* YCu2Te3 (001) surface (C2/m, #12): r2SCAN+rVV10 work function Φ 5.61 eV
* Sc3Se2S2 (101) surface (C2/m, #12): DFT (PBEsol) work function Φ 3.90 eV
* Nb5Ge3B (21-30) surface (P63/mcm, #193): DFT (r2SCAN) work function Φ 4.50 eV
* Y3Ge7 (061) surface (Cmmm, #65): DFT (r2SCAN) work function Φ 3.96 eV
* LaScSi (I4/mmm), (001) surface: DFT (r2SCAN) work function Φ 2.28 eV
* BiInS2 (101) surface (P21/m, #11): DFT (r2SCAN) work function Φ 4.92 eV
* Pr3TlN (110) surface (Pm-3m, #221): DFT (r2SCAN) work function Φ 2.33 eV
* Co3Si (10-10) surface (P63/mmc, #194): DFT (r2SCAN) work function Φ 4.73 eV